Relaxed structures from a DFT study of O on As's site at the Ga core of the perfect 60° dislocation in GaAs (F-43m)

They can include metastable forms and reference structures, such as a clean host or a free molecule. Learned potentials proposed many of the starting structures, and made any amorphous part.

The defect in the dipole's cell (As287Ga288O, charge +1), relaxed in r2SCAN:
576
Lattice="18.9511 -19.7375 -0.8986 22.6495 19.7375 0.508 0 0 16.0337" pbc="T T T"
As 23.009 -3.713 0.029
Ga 18.338 -2.879 0.006
Ga 25.306 -2.883 0.044
As 16.103 -3.756 0.09
As 20.648 -16.858 0.212
Ga 23.029 -16.022 0.209
As 23.193 -13.553 0.24
As 25.612 -10.263 0.239
Ga 20.93 -9.451 0.227
As 20.879 -6.991 0.169
As 27.969 -6.898 0.227
Ga 16.27 -6.198 0.227
Ga 23.186 -6.173 0.154
Ga 16.116 -16.035 0.264
As 16.272 -13.583 0.325
Ga 25.556 -12.759 0.256
Ga 18.579 -12.741 0.266
As 18.625 -10.285 0.268
Ga 27.956 -9.428 0.281
Ga 30.308 -5.981 0.303
As 30.365 -3.413 0.265
Ga 14.069 -9.488 0.386
As 14.014 -7.065 0.391
Ga 11.648 -3.027 0.416
As 11.141 -0.651 0.384
As 11.784 -10.3 0.508
Ga 32.898 -2.746 0.535
Ga 9.478 -6.38 0.619
As 7.166 -7.066 0.72
As 9.474 -3.996 0.745
As 40.431 -0.435 0.666
Ga 35.925 0.446 0.703
As 33.511 -0.331 0.764
As 36.446 2.867 0.833
Ga 5.175 -2.86 0.877
Ga 1.204 0.443 1.05
Ga 32.12 3.952 1.009
As 32.127 6.34 1.05
Ga 34.44 7.031 0.958
As 5.712 -0.443 1.075
Ga 8.136 0.328 1.069
As 8.823 2.744 1.142
As 29.891 3.076 1.124
Ga 27.57 7.042 1.213
As 27.529 9.467 1.242
Ga 29.818 10.262 1.154
Ga 11.354 3.452 1.267
Ga 25.478 3.666 1.337
As 11.313 6.008 1.255
As 25.332 6.131 1.31
Ga 13.646 6.931 1.329
As 13.655 9.457 1.284
Ga 22.975 10.28 1.342
Ga 25.336 13.585 1.338
As 18.401 6.157 1.403
Ga 20.706 6.988 1.393
As 20.669 9.447 1.373
Ga 16 10.278 1.353
As 23.031 12.736 1.378
As 16.065 12.766 1.365
Ga 18.427 13.561 1.402
As 25.507 16.037 1.421
As 14.448 -0.545 1.546
As 16.247 2.838 1.461
As 23.221 2.85 1.475
Ga 18.547 3.692 1.483
As 18.625 16.024 1.465
Ga 21.001 16.867 1.468
As 21.402 -0.439 1.732
Ga 16.674 0.389 1.669
Ga 23.671 0.42 1.698
As 28.313 -0.392 1.844
As 19.522 -3.714 2.033
Ga 21.795 -2.88 2.001
As 26.615 -3.658 2.086
Ga 14.935 -2.93 2.076
Ga 30.292 0.904 2.121
Ga 19.536 -16.022 2.222
Ga 22.04 -12.733 2.244
As 22.094 -10.267 2.234
Ga 24.424 -9.453 2.235
As 17.426 -7.013 2.231
As 24.392 -6.976 2.174
Ga 19.704 -6.169 2.166
Ga 26.717 -6.136 2.209
Ga 28.973 -2.794 2.201
As 17.196 -16.882 2.256
As 19.709 -13.564 2.263
Ga 15.185 -12.728 2.346
As 29.118 -10.309 2.304
Ga 17.488 -9.459 2.278
As 31.481 -6.877 2.335
As 15.203 -10.295 2.375
Ga 12.875 -6.269 2.413
As 12.754 -3.856 2.4
Ga 10.643 -9.527 2.536
Ga 33.862 -6.126 2.472
As 34.03 -3.645 2.535
As 10.618 -7.129 2.597
Ga 36.464 -2.864 2.582
Ga 6.08 -6.216 2.749
As 36.978 -0.434 2.694
Ga 39.361 0.422 2.681
Ga 8.466 -3.1 2.792
Ga 32.598 0.735 2.81
As 6.164 -3.784 2.854
Ga 35.468 3.793 2.864
As 35.543 6.212 2.942
As 2.275 -0.416 3.048
As 33.177 3.09 2.978
As 9.051 -0.731 3.094
Ga 4.653 0.435 3.078
As 5.206 2.865 3.11
Ga 7.654 3.622 3.14
Ga 28.759 3.894 3.145
Ga 31 7.109 3.078
As 30.969 9.509 3.139
As 7.76 6.117 3.166
As 28.723 6.299 3.21
Ga 10.138 6.895 3.239
As 12.664 2.707 3.309
Ga 24.171 6.985 3.318
As 24.12 9.439 3.326
Ga 12.487 10.326 3.272
Ga 26.4 10.293 3.261
As 26.432 12.73 3.32
Ga 13.147 0.235 3.427
As 26.595 2.905 3.392
Ga 14.98 3.642 3.42
As 14.873 6.13 3.357
As 21.885 6.159 3.393
Ga 17.199 6.972 3.393
As 17.177 9.449 3.364
Ga 19.506 10.269 3.376
As 19.573 12.733 3.401
Ga 21.903 13.569 3.39
Ga 24.438 16.888 3.441
As 19.767 2.86 3.505
Ga 22.04 3.706 3.464
As 22.101 16.025 3.461
As 17.912 -0.442 3.715
Ga 20.174 0.416 3.694
Ga 27.031 0.503 3.739
As 24.822 -0.439 3.774
As 23.018 -3.709 4.033
Ga 18.337 -2.877 4.013
Ga 25.322 -2.874 4.037
As 16.103 -3.753 4.099
As 20.644 -16.86 4.219
Ga 23.026 -16.026 4.218
As 23.189 -13.558 4.248
As 25.607 -10.273 4.249
Ga 20.93 -9.453 4.236
As 20.876 -6.991 4.179
As 27.96 -6.919 4.235
Ga 16.273 -6.194 4.235
Ga 23.181 -6.173 4.161
Ga 16.129 -16.034 4.278
As 16.279 -13.581 4.336
Ga 25.553 -12.766 4.266
Ga 18.583 -12.74 4.277
As 18.626 -10.285 4.278
Ga 27.952 -9.44 4.292
Ga 30.303 -5.998 4.315
As 30.348 -3.443 4.259
Ga 14.075 -9.48 4.395
As 14.017 -7.059 4.4
Ga 11.65 -3.022 4.426
As 11.141 -0.647 4.393
As 11.79 -10.29 4.518
Ga 32.891 -2.741 4.528
Ga 9.481 -6.373 4.629
As 7.168 -7.053 4.731
As 40.433 -0.437 4.676
Ga 35.93 0.446 4.712
As 9.476 -3.99 4.755
As 33.521 -0.323 4.762
As 36.466 2.869 4.847
Ga 5.176 -2.862 4.884
Ga 32.14 3.973 5.011
Ga 34.45 7.044 4.967
As 5.712 -0.443 5.083
Ga 8.137 0.327 5.077
Ga 1.205 0.441 5.059
As 29.906 3.104 5.134
As 32.135 6.359 5.061
As 8.822 2.744 5.15
Ga 27.564 7.076 5.229
Ga 29.82 10.278 5.166
Ga 11.354 3.453 5.276
As 11.313 6.007 5.264
As 25.311 6.198 5.334
Ga 13.647 6.93 5.34
As 13.655 9.454 5.298
As 27.527 9.493 5.254
Ga 22.974 10.286 5.333
Ga 25.339 13.582 5.343
Ga 25.428 3.759 5.371
As 18.401 6.158 5.407
Ga 20.705 6.989 5.391
As 20.669 9.448 5.376
Ga 16.002 10.272 5.364
As 23.031 12.74 5.379
As 16.068 12.758 5.378
Ga 18.429 13.557 5.412
As 25.508 16.035 5.428
As 16.246 2.84 5.466
As 23.2 2.867 5.489
Ga 18.546 3.693 5.482
As 18.629 16.02 5.478
Ga 21.004 16.864 5.479
As 14.451 -0.543 5.552
Ga 16.679 0.392 5.671
Ga 23.605 0.432 5.719
As 21.358 -0.439 5.753
As 28.282 -0.355 5.782
As 19.521 -3.715 6.04
Ga 21.794 -2.879 6.002
As 26.605 -3.654 6.09
Ga 14.937 -2.928 6.086
Ga 30.279 0.909 6.081
Ga 19.54 -16.022 6.234
As 22.094 -10.267 6.244
Ga 24.424 -9.453 6.242
As 17.425 -7.013 6.241
As 24.39 -6.975 6.182
Ga 19.701 -6.171 6.175
Ga 26.716 -6.137 6.212
Ga 28.946 -2.771 6.177
As 17.203 -16.882 6.271
As 19.711 -13.564 6.275
Ga 22.041 -12.734 6.254
As 29.118 -10.313 6.315
Ga 17.488 -9.459 6.288
As 31.477 -6.879 6.349
Ga 15.186 -12.729 6.355
As 15.204 -10.295 6.385
Ga 12.878 -6.265 6.423
As 12.756 -3.853 6.41
Ga 10.646 -9.521 6.545
Ga 33.858 -6.123 6.477
As 34.022 -3.64 6.535
As 10.62 -7.124 6.607
Ga 36.46 -2.863 6.589
As 36.984 -0.434 6.702
Ga 39.365 0.422 6.69
Ga 6.082 -6.211 6.762
Ga 8.467 -3.098 6.802
Ga 32.582 0.731 6.798
As 6.164 -3.78 6.864
Ga 35.469 3.791 6.87
As 35.544 6.211 6.95
As 33.176 3.086 6.981
As 9.054 -0.729 7.104
As 2.274 -0.418 7.057
Ga 4.654 0.434 7.087
As 5.205 2.863 7.118
Ga 7.653 3.62 7.15
Ga 28.757 3.918 7.142
Ga 31.004 7.12 7.088
As 30.971 9.518 7.149
As 7.76 6.114 7.176
As 28.722 6.319 7.217
Ga 10.138 6.893 7.249
As 12.666 2.708 7.318
Ga 24.139 7.048 7.321
As 24.108 9.483 7.335
Ga 12.485 10.326 7.285
Ga 26.401 10.304 7.278
As 26.432 12.738 7.334
Ga 13.151 0.236 7.436
As 26.583 2.946 7.383
Ga 14.983 3.644 7.431
As 14.874 6.133 7.369
As 21.873 6.173 7.402
Ga 17.203 6.971 7.403
As 17.179 9.448 7.376
Ga 19.509 10.267 7.385
As 19.574 12.731 7.412
Ga 21.906 13.561 7.401
Ga 24.439 16.886 7.449
As 19.748 2.865 7.514
Ga 22.011 3.72 7.465
As 22.103 16.02 7.472
As 17.894 -0.445 7.729
Ga 20.145 0.421 7.708
Ga 27.019 0.535 7.68
As 24.815 -0.426 7.772
As 23.017 -3.704 8.04
Ga 18.34 -2.879 8.023
Ga 25.318 -2.864 8.04
As 16.105 -3.754 8.109
As 20.647 -16.86 8.231
Ga 23.028 -16.025 8.228
Ga 20.93 -9.451 8.246
As 20.877 -6.989 8.188
As 27.96 -6.91 8.241
Ga 16.273 -6.195 8.246
Ga 23.183 -6.17 8.169
Ga 16.125 -16.035 8.288
As 16.276 -13.582 8.346
As 23.191 -13.556 8.258
Ga 25.555 -12.763 8.275
Ga 18.582 -12.74 8.287
As 18.626 -10.284 8.288
As 25.608 -10.269 8.257
Ga 27.953 -9.433 8.3
Ga 30.297 -5.974 8.321
As 30.333 -3.409 8.259
Ga 14.074 -9.482 8.404
As 14.017 -7.06 8.41
Ga 11.65 -3.021 8.436
As 11.144 -0.645 8.402
As 11.789 -10.291 8.527
Ga 32.884 -2.739 8.53
Ga 9.481 -6.374 8.64
As 7.169 -7.055 8.742
As 40.431 -0.437 8.687
As 33.52 -0.326 8.748
Ga 35.929 0.446 8.714
As 9.476 -3.991 8.764
Ga 5.176 -2.86 8.895
As 36.46 2.867 8.856
Ga 32.141 3.972 9.011
Ga 34.448 7.042 8.974
As 5.714 -0.442 9.093
Ga 8.139 0.329 9.087
Ga 1.204 0.441 9.069
As 29.899 3.12 9.131
As 32.133 6.358 9.07
As 8.824 2.745 9.159
Ga 27.57 7.071 9.244
Ga 29.822 10.276 9.179
Ga 11.356 3.454 9.286
Ga 25.372 3.85 9.307
As 11.314 6.01 9.275
As 25.29 6.264 9.323
As 13.652 9.466 9.314
As 27.53 9.491 9.27
As 18.401 6.158 9.422
Ga 13.646 6.937 9.354
Ga 20.704 6.991 9.408
As 20.669 9.45 9.39
Ga 16.001 10.278 9.374
Ga 22.973 10.284 9.363
As 23.032 12.739 9.398
As 16.063 12.766 9.388
Ga 18.426 13.559 9.421
Ga 25.338 13.586 9.356
As 25.509 16.037 9.439
As 16.246 2.838 9.479
As 23.183 2.884 9.486
Ga 18.544 3.693 9.5
As 18.624 16.022 9.488
Ga 21.002 16.863 9.488
As 14.447 -0.545 9.565
Ga 16.673 0.389 9.688
Ga 23.579 0.45 9.701
As 21.345 -0.439 9.762
As 28.291 -0.339 9.764
Ga 21.804 -2.877 10.016
As 19.528 -3.713 10.052
As 26.608 -3.643 10.093
Ga 14.935 -2.932 10.095
Ga 30.278 0.943 10.098
Ga 19.539 -16.021 10.243
As 24.393 -6.967 10.191
Ga 19.705 -6.169 10.186
Ga 26.717 -6.128 10.218
Ga 28.944 -2.765 10.205
As 17.199 -16.882 10.28
As 19.712 -13.562 10.283
Ga 22.042 -12.73 10.263
As 22.097 -10.263 10.253
As 29.119 -10.3 10.325
Ga 17.486 -9.461 10.298
Ga 24.426 -9.446 10.25
As 17.426 -7.014 10.251
Ga 15.179 -12.733 10.365
As 15.2 -10.3 10.394
As 31.464 -6.83 10.373
Ga 12.874 -6.271 10.432
As 12.754 -3.858 10.419
Ga 33.855 -6.109 10.488
As 34.011 -3.627 10.546
Ga 10.643 -9.53 10.556
As 10.618 -7.132 10.617
Ga 36.454 -2.859 10.599
As 36.97 -0.431 10.714
Ga 39.357 0.422 10.7
Ga 6.08 -6.212 10.771
Ga 8.465 -3.099 10.811
Ga 32.585 0.717 10.777
As 6.163 -3.781 10.874
Ga 35.457 3.786 10.879
As 33.163 3.067 10.981
As 35.534 6.203 10.959
As 9.052 -0.73 11.113
As 2.276 -0.416 11.066
Ga 4.655 0.436 11.096
As 5.208 2.866 11.128
Ga 31.002 7.105 11.102
Ga 26.735 0.747 11.224
Ga 7.656 3.624 11.159
Ga 28.783 3.895 11.164
As 7.762 6.12 11.186
As 28.723 6.301 11.239
As 30.969 9.505 11.162
As 12.666 2.706 11.328
As 26.524 3.107 11.327
Ga 10.14 6.9 11.259
Ga 26.399 10.301 11.29
Ga 12.48 10.353 11.301
As 26.431 12.736 11.343
Ga 13.146 0.234 11.447
Ga 14.982 3.641 11.441
As 14.875 6.13 11.376
As 21.876 6.171 11.419
Ga 17.202 6.973 11.414
Ga 24.154 7.013 11.37
As 17.179 9.45 11.384
As 24.114 9.459 11.361
Ga 19.508 10.268 11.398
As 19.574 12.732 11.42
Ga 21.905 13.565 11.413
As 19.757 2.862 11.531
Ga 22.023 3.72 11.488
As 22.102 16.022 11.481
Ga 24.439 16.888 11.459
As 17.9 -0.447 11.742
Ga 20.156 0.419 11.735
As 24.783 -0.429 11.801
Ga 18.335 -2.883 12.032
As 16.101 -3.762 12.117
As 23.04 -3.685 12.056
Ga 25.355 -2.856 12.058
As 20.649 -16.858 12.238
Ga 23.03 -16.021 12.236
As 20.888 -6.98 12.198
Ga 23.196 -6.154 12.182
Ga 16.122 -16.033 12.298
As 23.195 -13.551 12.266
Ga 25.558 -12.756 12.284
Ga 18.583 -12.738 12.295
As 18.63 -10.281 12.297
As 25.614 -10.257 12.265
Ga 20.936 -9.444 12.255
Ga 27.958 -9.421 12.312
As 27.966 -6.883 12.25
Ga 16.264 -6.206 12.254
As 30.297 -3.275 12.334
As 16.276 -13.581 12.354
Ga 14.052 -9.508 12.413
As 14.007 -7.08 12.417
Ga 30.285 -5.914 12.359
Ga 11.649 -3.024 12.443
As 11.141 -0.649 12.413
As 11.764 -10.337 12.535
Ga 32.873 -2.717 12.541
Ga 9.478 -6.376 12.647
As 7.166 -7.059 12.75
As 40.432 -0.436 12.694
Ga 35.918 0.453 12.729
As 9.475 -3.993 12.772
As 33.497 -0.31 12.758
Ga 5.175 -2.86 12.903
As 36.453 2.869 12.865
Ga 32.024 3.827 13.007
Ga 34.399 6.983 12.983
As 5.713 -0.443 13.101
Ga 8.138 0.328 13.095
Ga 1.205 0.443 13.076
As 29.793 2.83 13.134
As 32.082 6.245 13.073
As 8.824 2.745 13.168
Ga 29.818 10.272 13.186
Ga 11.355 3.453 13.294
As 11.315 6.009 13.281
Ga 27.567 7.066 13.259
As 13.656 9.461 13.312
As 27.526 9.485 13.277
Ga 25.431 3.732 13.441
As 18.401 6.157 13.431
As 25.318 6.18 13.367
Ga 13.647 6.933 13.357
Ga 20.705 6.988 13.424
As 20.669 9.448 13.4
Ga 16.002 10.28 13.381
Ga 22.974 10.282 13.374
As 23.031 12.737 13.406
As 16.065 12.769 13.392
Ga 18.427 13.561 13.428
Ga 25.337 13.584 13.365
As 25.508 16.036 13.447
As 16.248 2.837 13.487
As 23.194 2.875 13.515
Ga 18.546 3.692 13.512
As 18.624 16.024 13.493
Ga 21.001 16.865 13.496
As 14.448 -0.547 13.573
Ga 16.673 0.388 13.697
As 21.372 -0.439 13.782
Ga 23.613 0.455 13.776
Ga 21.798 -2.88 14.025
As 19.524 -3.715 14.057
As 26.662 -3.528 14.127
Ga 14.934 -2.934 14.102
Ga 19.543 -16.017 14.25
As 24.43 -6.923 14.2
Ga 19.7 -6.172 14.191
Ga 26.769 -6.061 14.232
As 17.203 -16.88 14.286
As 19.718 -13.556 14.29
Ga 22.051 -12.719 14.27
As 29.12 -10.305 14.33
As 22.112 -10.246 14.26
Ga 17.479 -9.467 14.303
Ga 24.445 -9.418 14.259
As 17.422 -7.019 14.257
Ga 28.967 -2.517 14.344
Ga 30.12 0.607 14.313
Ga 15.165 -12.747 14.369
As 15.192 -10.31 14.401
As 31.478 -6.859 14.357
Ga 12.871 -6.276 14.438
As 12.753 -3.862 14.425
Ga 33.86 -6.107 14.493
As 34.014 -3.624 14.549
O 28.608 -0.513 14.515
Ga 10.636 -9.539 14.559
As 10.615 -7.139 14.621
Ga 36.455 -2.859 14.604
As 36.974 -0.43 14.718
Ga 39.36 0.424 14.706
Ga 6.079 -6.214 14.778
Ga 8.464 -3.1 14.819
Ga 32.561 0.659 14.82
As 6.162 -3.782 14.881
Ga 35.415 3.754 14.882
As 33.104 3.032 14.997
As 35.517 6.18 14.966
As 9.051 -0.731 15.121
As 2.275 -0.416 15.074
Ga 4.654 0.436 15.103
As 5.208 2.865 15.135
Ga 28.769 3.842 15.134
Ga 30.994 7.082 15.094
Ga 7.655 3.623 15.166
As 7.762 6.118 15.192
As 28.724 6.255 15.225
As 30.965 9.487 15.161
As 12.665 2.705 15.335
Ga 10.139 6.896 15.265
Ga 12.486 10.335 15.294
Ga 26.398 10.298 15.298
As 26.651 2.762 15.366
Ga 14.982 3.641 15.448
As 14.874 6.13 15.383
As 21.881 6.165 15.428
Ga 17.201 6.972 15.422
Ga 24.164 7.001 15.374
As 17.178 9.45 15.391
As 24.116 9.45 15.366
Ga 19.507 10.268 15.405
As 19.574 12.732 15.428
As 26.43 12.734 15.351
Ga 21.904 13.565 15.42
Ga 13.147 0.233 15.454
As 19.759 2.859 15.539
Ga 22.027 3.712 15.511
As 22.101 16.023 15.488
Ga 24.438 16.888 15.467
As 17.902 -0.445 15.749
Ga 27.231 0.297 15.714
Ga 20.159 0.414 15.741
As 24.912 -0.45 15.757
